Calculated properties

crystal & system & functional & remark & Maxwellian-averaged ionization rate coefficient at an electron temperature of 2 eV [m³/s] & Maxwellian-averaged ionization rate coefficient at an electron temperature of 3 eV [m³/s] & Maxwellian-averaged ionization rate coefficient at an electron temperature of 5 eV [m³/s] & Maxwellian-averaged ionization rate coefficient at an electron temperature of 10 eV [m³/s] \\
\hline
gaseous FeOF & name: fluorooxoiron & binary-encounter-Bethe (BEB) theory on Hartree-Fock orbitals with an ωB97M-V threshold & not checked against measurements; its ionization threshold is unsure; a ground state's spin is unsure & 8.3e-17 & 7.7e-16 & 5.6e-15 & 3.2e-14 \\